compound	symmetry	functional	result
Mn₅FeN₂	Cmmm	r²SCAN	largest atomic moment 3.17 μB; magnetisation 0.00 T; size of the spin polarisation at Fermi level 0.00 %; lead of parallel spins over the best other order -69 meV per magnetic atom
LuBiO4	P21/c	HSE06+D3	net magnetic moment 0.00 μB/atom